Compound, Space group, System, Functional, Remark, Result
the reaction HCHO* → CH2* + O* on Si-terminated NbSi2(10-12), -, -, rev-vdW-DF2, this method missed its lab check; the surface itself rearranges, activation barrier from the adsorbed reactant 0.85 eV; energy of the transition state relative to the gas-phase reactant -1.06 eV
single gas-phase pair of neutral B and Rb atoms, -, lowest unrestricted SCF solution located, scalar-relativistic r2SCAN, -, net number of unpaired spins (1.5 Å apart) 2; net number of unpaired spins (1.6 Å apart) 2; net number of unpaired spins (1.8 Å apart) 2; net number of unpaired spins (2 Å apart) 2; net number of unpaired spins (2.2 Å apart) 2; net number of unpaired spins (2.4 Å apart) 2
SiHSiH(a) → 2 SiH(a) over Ru(10-15), -, -, harmonic transition-state theory on r2SCAN+rVV10//rev-vdW-DF2, the same calculation in rev-vdW-DF2 missed its lab check on barriers; an adsorbate has partly split, log10 of the forward rate constant in s⁻¹ (200 °C) 2.8; log10 of the forward rate constant in s⁻¹ (300 °C) 4.6; log10 of the forward rate constant in s⁻¹ (400 °C) 5.9
interstitial H near the interface of nitrided SiO2 on 4H-SiC(11-20), -, "5.3 Å into the 4H-SiC from interface 2, bonded to 1 C + 1 Si at charge +1, bonded to 4 Si at charge -1", HSE06, one site in one model; a metastable level; its depth differs with its charge; this method missed its lab check; includes rebonding, vertical level above valence band of 4H-SiC (charge 0 to -1) 2.05 eV; relaxation energy after the vertical transition (charge 0 to -1) 0.82 eV; vertical level above valence band of 4H-SiC (charge -1 to 0) 0.57 eV; relaxation energy after the vertical transition (charge -1 to 0) 0.66 eV; mass-weighted displacement ΔQ between the charge states (0/-1) 4.1 amu^½ Å
clean α-Al2O3(0001), -, "W atom (in F4W; bonded to 4 F, and to 3 O of the surface) of reacted WF6 (split into F4W (on Al and O) and 2 × F (on Al)), adsorbed at an areal density of 0.73/nm²", r2SCAN on r2SCAN+rVV10 geometries, "other products may be lower; less sure, as electrons probably drifted into a level that the hole pulls down", "Bader charge of W (with the core hole, counting its charge) 3.01 e; adsorbate's gain of Bader electrons with the core hole (which overstates the charge transfer) 0.77"
clean Mo(110), -, "bis(acetylacetonato)dioxomolybdenum adsorbed on a full inhibitor layer of bis(dimethylamino)dimethylsilane (bound by SiMe2(NMe2)2 → SiC6H17N2* + ½ H2; 2.0 per nm²), 1.54 nm² supercell", r2SCAN+rVV10, "it binds more strongly between the inhibitors; the adsorbed precursor is ionized, so this holds only at about one per cell", shortest distance from the molecule's Mo to an inhibitor's H 3.05 Å; height of the precursor's Mo above the undisturbed layer's top heavy atom 0.8 Å; net Bader charge of the adsorbed molecule -0.60 e
rhombohedral molybdenum(IV) sulfide, -, "Si_{S}, lattice site of multiplicity 3 and Wyckoff letter a, bonded to 3 Mo, bond lengths averaging 2.40 Å", DD-RSH-CAM, a lower state may be missing, zero phonon line (hole capture at charge -2) 1.00 eV; relaxation energy (hole capture at charge -2) 0.14 eV; mean phonon energy (hole capture at charge -2) 34 meV; lower bound on the Huang Rhys factor (hole capture at charge -2) 4.2; classical barrier to nonradiative capture (hole capture at charge -2) 1.26 eV; emission peak if radiative (hole capture at charge -2) 0.85 eV
gas-phase dissociative ionization e⁻ + nBuOH → nBu⁺ (rearranged) + OH + 2 e⁻, -, parent molecule: 1-butanol, ωB97M-V//ωB97X-D3(BJ), -, thermochemical threshold energy at 0 K 10.92 eV
wurtzite AlN with 41.7% Sc on the cation sublattice, -, "stress-free, Al28Sc20N48 SQS supercell, one configuration", LDA, -, longitudinal sound speed along c at open circuit 7.99 km/s
Mn segregant at the coincidence interface between Mo(110) and β-Si3N4(0001), -, "interfacial solute density of one atom per 1.05 nm², 15:2 surface cells in coincidence at 19.5°, Si3N4 side strained by 3.6% and 1.5%", r²SCAN, "not checked against measurements; an idealized interface, with no sites tried inside the Si3N4; the fracture surfaces are metastable", free-surface segregation energy from a substitutional site in bulk Mo (negative if bound) (solute on the Mo fracture surface) -0.66 eV
"substrate-free HfO2 film 6 cation layers thick, cut parallel to the (001) plane of the tetragonal P42/nmc crystal", -, "top and bottom surfaces each with 2 NH3 added per 25 Å², Miller indices of the 3.6 × 3.6 × 5.2 Å cell", PBEsol on r2SCAN+rVV10 geometries, not checked against measurements; it may have no barrier to the lower form; only metastable, "surface energy (mean of both faces, relative to the crystal and free NH3 at 0 K) 0.4 J/m²; energy relative to the bulk monoclinic (P21/c) phase and free NH3 at 0 K 253.3 meV per cation; energy change from the bare film (per NH3 taken up, negative if favorable) -0.790 eV"
amorphous In-Ga-Zn oxide (In:Ga:Zn = 2:2:1), -, "Ga atom (bonded to 4 O; 3.61 Å from the defect) at interstitial H (charge +1; as a hydroxyl; nearest metals In at 2.6 Å, Ga at 2.6 Å, In at 2.7 Å, Ga at 2.7 Å and Ga at 3.0 Å)", r²SCAN, such values missed their lab check; a learned potential made the glass, quadrupole coupling C_Q of ⁷¹Ga 9.0 MHz; field-gradient asymmetry η 0.62
a-InZnO (In:Zn = 1:1), -, "O atom (bonded to 2 In and 2 Zn; 3.19 Å from the defect) at interstitial H (charge -1; as a hydroxyl; nearest metals Zn at 2.5 Å, Zn at 2.5 Å, Zn at 2.6 Å, In at 2.6 Å and In at 2.6 Å)", LAK on r2SCAN geometries, "such values missed their lab check; a learned potential made the glass; metals trap two of the electrons, and in HSE06 such forms are almost never as stable as charge +1", quadrupole coupling C_Q of ¹⁷O -0.95 MHz
alpha-quartz silicon dioxide, P3221, "H_{i}–Vac_{O} center, q = +1", r²SCAN, -, Bader charge of Si (mean over 2 atoms 3.4 Å from the defect's centre) 3.23 e; Bader charge of O (one atom 3.4 Å from the defect's centre) -1.62 e; Bader charge of O (one atom 3.7 Å from the defect's centre) -1.65 e; Bader charge of O (one atom 3.8 Å from the defect's centre) -1.62 e; Bader charge of O (one atom 4.5 Å from the defect's centre) -1.61 e; Bader charge of Si (mean over 2 atoms 4.8 Å from the defect's centre) 3.21 e
bare C54-phase TiSi2(001), -, "reaction butanal → C4H7O* + H* (by C-H scission), 1.57 nm² supercell", optB88-vdW//r2SCAN+rVV10, r2SCAN+rVV10 missed its lab check on barriers; other bonds change too; the adsorbed molecule has a nearly broken bond; the slab has a lower form, activation barrier (from the adsorbed state) 0.79 eV
C4H5NO4²⁻ in aqueous solution, -, "singlet; ligand, in any protonation state: L-aspartate", B3LYP-D4/C-PCM with no outer waters, -, N-H bond length of the most positive H 1.021 Å; zero-point energy 254.8 kJ/mol